At the r²SCAN level, an In3Ga2Te5(110) slab in I4/mmm (6.1 Å thick) shows an electron work function of 4.5 eV. According to GGA-PBEsol, a NaGaSi(11-20) slab in P63/mmc (8.2 Å thick) has a theoretical minimum vertical band gap of 0.435 eV.